Computed values

HSE06 ΔSCF gives a Si atom (bonded to 1 H at 1.59 Å and 3 Si at 2.33 to 2.34 Å; bonded to the added H; 7.4 Å into the Si from the interface) at interstitial H (charge +1; 9.0 Å into the Si from the interface) in a stack of SiO2/Si(111) (remark: atoms' shifts narrowly missed their lab check; one small model of the interface; the frozen core made Si's shifts 12% too large in test molecules) a core-level Si 2p binding-energy shift (relative to the mean line inside the Si without the defect) of 1.14 eV. rev-vdW-DF2 gives Rh(CH2CHCH2)(CO)2 adsorbed on Si-terminated MnP-type RhSi(011) (axes b < a < c) precovered with 3.8 CH2CHCH2 per nm² (in-plane cell area 1.58 nm²) (remark: the layer has a lower arrangement that the search missed) a C-O bond length within the adsorbate of 1.19 Å.